First-principles data

We ran SevenNet-l3i5 (machine-learned potential) on A-type Y2O3 (P-3m1) (+1.5% shear strain between [11-20] and [0001]) and found that its energy relative to the unstrained structure is 0.703 meV/atom and its τ_shear is 1.079 GPa.
When Ti₂TaWAl₈ (Imm2, no. 44) (+1.5% uniaxial strain along [100]) is calculated with PET-OMat-S (machine-learned potential), the energy relative to the unstrained structure is 1.209 meV/atom and the tension-positive uniaxial stress is 1.597 GPa.